{"compound": "CuAu-ordered GaAlN2", "space_group": "No. 115", "method": "DFT (LDA)", "volume [A^3/atom]": 10.6}